Within rev-vdW-DF2//r2SCAN+rVV10, bis(ethylbenzene)molybdenum adsorbed on hydroxylated m-ZrO$_2$(-111) surface (4.5 bridging OH/nm²) (1.33 nm² supercell) (remark: not checked against measurements) is found to have a molecular adsorption energy (negative if bound) of -0.91 eV. Within DFT (r2SCAN), TaN (P-6m2, no. 187) (WC prototype, [10-10] tensile loading, all other stresses zero) (remark: this method missed its lab check) is found to have an ideal tensile strength σ$_{ideal}$ at the first Cauchy stress maximum of 66.9 GPa and an ideal strength to Young's modulus ratio of 0.112. Within HSE06 ΔSCF on r2SCAN+rVV10 geometries, a Hf atom (bonded to 4 N, and to O of the surface) of intact adsorbed Hf(NMe2)4 on amorphous InGaZnO4 with 6.9 OH per nm² (coverage 0.86 per nm²) (remark: its lab check passed, but had no case like this; one small patch, and a learned potential made the glass; the surface is metastable, as it has a lower form; its calibration, in a metal, may not carry over; less sure for a transition metal in a compound) is found to have a BE(Hf 4f7/2) relative to E$_{vac}$ of the surface prior to adsorption (single-line experimental calibration) of 20.26 eV. A Si atom (bonded to 4 O at 1.60 to 1.62 Å; 4.6 Å into the amorphous SiO2 from the interface) in a stack of Si(110) with an overlayer of SiO$_2$ (model 2) was studied in PBEsol ΔSCF on HSE06 geometries (remark: atoms' shifts narrowly missed their lab check; one small model of the interface; the frozen core made Si's shifts 12% too large in test molecules; includes this model's interface dipole), where its Si 2p binding energy shift relative to the average inside the Si layer equals 3.72 eV, its initial-state ΔBE(Si 2p) vs. mean line in the Si interior equals 1.40 eV and its final-state part of the Si 2p CLS (vs. Si interior mean) equals 2.32 eV. Within RPBE, the Al adatom on Al-terminated θ-CuAl2(211) (ideal cut, lowest-energy termination) (remark: the same calculation in r2SCAN missed its lab check on pure metals' adatoms; this ideal face wouldn't be stable in equilibrium) is found to have a migration energy along [-111] of 0.68 eV, an activation energy for diffusion along [-111] (formation + migration), stoichiometric crystal at 300 °C of 0.86 eV, an E$_{m⊥}$, migration barrier perpendicular to the [-111] direction of 0.78 eV and a sum of formation and migration energies for diffusion across [-111], stoichiometric composition at 300 °C of 0.96 eV. interstitial F at the coincidence interface of NiAl(110) with bcc Ta(110) (most stable site, one solute atom per 0.70 nm², matched at 2:3 surface cells, rotated by 0°, Ta strained by 0.1% and 0.1%) was studied in DFT (r2SCAN) (remark: an idealized interface, with no sites tried inside the Ta), where its nearest Ta neighbor distance of the F solute equals 2.13 Å, its net atomic charge of the F solute (Bader) equals -0.87 e and its V$_{Voronoi}$ of the F solute equals 11.7 Å3. A Zr atom (bonded to 4 N, and to O of the surface) of intact adsorbed Zr(NMe2)4 on Si(100)(2×1) with 0.5 ML OH and 0.5 ML H paired on each dimer, with OH confined to one side of the row (adsorbate coverage of 0.85 per nm²) was studied in r2SCAN+rVV10 (remark: at best metastable, as a reacted form is lower), where its smallest bonded Zr–N distance equals 2.04 Å, its maximum Zr–N bond length equals 2.15 Å, its d(Zr–O_surf) equals 2.43 Å and its vertical offset Δz from the highest non-H atom of the pre-adsorption surface equals 2.4 Å. the gas-phase ion-pair formation e⁻ + AsH(NMe2) → AsH⁻ + NMe2⁺ + e⁻ was studied in PBE0-D3(BJ)//ωB97X-D3(BJ) (remark: not checked against measurements; a ground state's spin is unsure; the ion is taken intact, though it has a lower isomer), where its thermochemical threshold E$_{th}$(0 K) equals 9.98 eV. Within DFT (LDA), the perovskite modification of SrSnO$_3$ (single-domain (110) film, +2% biaxial epitaxial strain, Pnma, a$_{pc}$ ≤ b$_{pc}$, at 0 K and constant strain) (remark: not checked against measurements) is found to have a relative permittivity normal to the film between −1 and +1 MV/cm of 15.5, an induced polarization along the film normal at E = 1 MV/cm of 1.29 μC/cm2 and a capacitive energy density at 1 MV/cm (E ⊥ film plane) of 0.64 J/cm³. Within RPBE//rev-vdW-DF2, O* on Ru(0001) with 5.9 pre-adsorbed I* per nm² (surface cell area 1.02 nm²) (remark: the same calculation in rev-vdW-DF2 missed its lab check on clean surfaces) is found to have a formation energy (reference species: H$_2$O(g), H$_2$(g)) of 0.51 eV and a ΔΔE_ads vs. clean surface (positive = weaker binding) of 0.69 eV. Within rev-vdW-DF2 on r2SCAN+rVV10 geometries, the reaction Se-Se + HF → Se-F + H-Se of one molecule with one Se-Se bond in GeSe$_2$ in non-crystalline form (at one 2.36 Å bond picked as typical, with the attacked Se bonded to 1 Se and 1 Ge, and the leaving Se to 1 Ge and 1 Se at an angle of 98° to the bond) (remark: the same calculation in r2SCAN+rVV10 missed its lab check on reaction energies; a learned potential made the glass; the attacked bond doesn't fully break) is found to have an E(product) − E(empty glass) − E(free molecule) of 1.04 eV. Within r2SCAN+rVV10, single Ir atom on freestanding pristine graphene (at the highest point of the minimum-energy path through the sheet) is found to have an out-of-plane distance from the centre plane of the sheet of 0.50 Å, a Bader effective charge of Ir, positive for electron loss of 0.71 e, a Hirshfeld-partitioned spin magnetization on Ir of 0.06 μ_B, a total spin moment of the cell of 1 μ_B, a shortest Ir-C distance of 1.92 Å and a deformation energy, E$_{def}$, of the 2D sheet of 13.92 eV. Within ωB97M-V//ωB97X-D3(BJ), the gas-phase dissociative ionization e⁻ + SiH2(NEt2) → SiH2⁺ + NEt2 + 2 e⁻ (remark: not checked against measurements) is found to have a thermochemical threshold E$_{th}$(0 K) of 11.85 eV. Within LAK on r2SCAN geometries, a Zn atom (bonded to 5 O at 2.01 to 2.20 Å) in In-Zn-O in the amorphous phase (In:Zn at. ratio 2:1) (quenched structure 2, no defects) (remark: such values missed their lab check; a learned potential made the glass) is found to have a ⁶⁷Zn C_Q of -7.3 MHz. Within ωB97M(2)//PBE0-D3(BJ), the gas-phase reaction [SrBr2]2 → 2 SrBr2 (remark: not checked against measurements) is found to have a dissociation enthalpy ΔH at 298 K of 228.9 kJ mol⁻¹. initially bare Si0.5Ge0.5(100), with buckled dimers (p(2×2)), after adsorbing 1.6 F per nm² (1.23 nm² surface cell) was studied in rev-vdW-DF2//r2SCAN+rVV10 (remark: one random arrangement of the alloy; r2SCAN+rVV10 missed its lab check on level shifts), where its vacuum level shift relative to the unmodified surface, referenced to the electrostatic potential deep in the slab equals 0.36 eV. Within CCSD(T)//ωB97X-D3(BJ), the reaction SiCl$_3$(NSi$_2$H$_6$)(g) + e⁻ → SiCl$_3$⁻(g) + NSi$_2$H$_6$(g) (remark: not checked against measurements) is found to have a thermochemical threshold E$_{th}$(0 K) of 2.15 eV. A free-standing (100) slab, 1.75 nm thick, of CoSi (P2$_1$3, no. 198) (32 atomic layers, both surfaces Co/Si-terminated and cleaved 1.32 Å above the next Co/Si layer) was studied in PBEsol on rescaled r2SCAN geometries (remark: not checked against measurements), where its per-atom excess energy E$_{exc}$ vs. bulk (0 K) equals 0.225 eV atom⁻¹ and its (E − E$_{bulk}$)/A at 0 K (A the nominal surface area) equals 3.00 J m⁻². the gas-phase electron-impact dissociative ionization NH$_2$OH + e⁻ → OH⁺ + NH$_2$ + 2e⁻ (parent molecule: hydroxylamine) was studied in r2SCAN-D4//ωB97X-D3(BJ), where its thermochemical threshold E$_{th}$(0 K) equals 15.43 eV. Within ωB97M-V without VV10//ωB97X-D3(BJ), gaseous SiMe3(acac) (name: (acetylacetonato)trimethylsilane) is found to have a μ of 4.02 D. the reaction CH$_2$FCH$_2$(g) + e⁻ → CH$_2$F⁻(g) + CH$_2$(g) (parent molecule: 2-fluoroethyl radical) was studied in ωB97M-V//ωB97X-D3(BJ) (remark: not checked against measurements), where its thermochemical threshold E$_{th}$(0 K) equals 4.09 eV. Within PBEsol + harmonic transition-state theory on rescaled r2SCAN geometries and vibrations, interstitial H diffusion in IrO$_2$ (P4$_2$/mnm, no. 136) (without tunneling correction, parallel to [001] (fastest direction), H$_2$ pressure of 1 bar, dilute-solution approximation, ignoring compound precipitation) (remark: not checked against measurements) is found to have a base-10 logarithm of the permeability in atoms per meter per second at 100 °C of 7.2, a base-10 logarithm of the permeability in atoms per meter per second at 400 °C of 12.7 and a base-10 logarithm of the permeability in atoms per meter per second at 800 °C of 15.3. a short-circuited Pt(001)/PbTiO$_3$(001)/Pt(001) capacitor with a tetragonal P4mm film (21 cation planes thick, ending in TiO2, fcc Pt strained to fit the film, abrupt single-domain model) was studied in LDA on r2SCAN+rVV10 geometries (remark: not checked against measurements; a band edge may be pinned at the Fermi level), where its out-of-plane E-field in the film (negative if depolarizing) equals -1.1 MV/cm. Within scalar-relativistic r2SCAN, the Sc–Lu pair (neutral atoms, isolated) (Sc → Lu (at rest), vs. E$_{lab}$, classical scattering on the repulsive part of V(r), lowest state found) (remark: not checked against measurements) is found to have a nuclear contribution to the stopping cross section at 126 eV of 167 eV Å², a nuclear contribution to the stopping cross section at 377 eV of 315 eV Å², a nuclear contribution to the stopping cross section at 1257 eV of 583 eV Å² and a nuclear contribution to the stopping cross section at 3771 eV of 925 eV Å².